The reaction [C4H9O3P]H* + MoOCl4 → [C4H9O3P]MoOCl3* + HCl at a full inhibitor layer of butylphosphonic acid (bound by BuPO3H2 + OH* → PC4H10O3* + H2O; 3.4 per nm²), less one molecule per cell, on amorphous SiO₂ surface bearing 4.1 OH groups per nm² (in-plane cell area 1.45 nm², pressure of the gas 10 Pa) was studied in transition-state theory on optB88-vdW//r2SCAN+rVV10 (remark: not checked against measurements; a chelated product may be lower; from a constrained structure, not a true saddle; one patch of a glass that a learned potential made; the products lie above the transition state; the slab has a lower form; with estimated vibrations), where its log10 of the net turnover frequency in s⁻¹ at 250 °C, neglecting competing reactions equals -3.7, its log10 of the net turnover frequency in s⁻¹ at 400 °C, neglecting competing reactions equals -1.0 and its log10 of the net turnover frequency in s⁻¹ at 550 °C, neglecting competing reactions equals -0.3.